Simulation summary

isolated Mo adatom on 2 ML of pseudomorphic Ag on W(110)
functional: r²SCAN+rVV10
remark: a lower site may have been missed; the added element's arrangement is assumed
energy change for site exchange with a surface atom: -0.521 eV

a single Ir adatom on Cu(100) under 3% of biaxial compression
functional: r²SCAN+rVV10
energy change for site exchange with a surface atom: -1.221 eV

Ru adatom on Ag(2 ML)/Ru(0001), pseudomorphic
functional: r²SCAN+rVV10
remark: the adatom is metastable, as it's lower once it enters or rearranges the surface; the added element's arrangement is assumed
energy change for site exchange with a surface atom: -1.219 eV